formula, space group, case, theory, strain energy [meV/atom], uniaxial stress (tension positive) [GPa]
In3P2As, Imm2, uniaxial strain ∥ [100]: +3%, GFN1-xTB (tight binding), 4.478, 1.781